Task: estimate the HSE06 on r²SCAN geometries result for a Ga atom (bonded to 4 O; 3.46 Å from the defect) at interstitial H (charge -1; as H on metal; nearest metals Ga at 1.8 Å, In at 2.0 Å, In at 2.7 Å, In at 3.1 Å and In at 3.4 Å) in amorphous In-Ga mixed oxide with a molar In-to-Ga ratio of 1:1 (remark: such values missed their lab check; a learned potential made the glass; usually not the lowest form at this charge; includes a lasting rearrangement of the glass).
Answer: quadrupole coupling C_Q of ⁷¹Ga 16.6 MHz